DFT results

B7P2N3Sb2 (R3m)
functional: DFT (r2SCAN)
remark: without LO-TO splitting
ω_max(Γ): 1125 cm⁻¹

La4C4S3O (Cm)
functional: DFT (r2SCAN)
formation energy from the elements: -1.53 eV/atom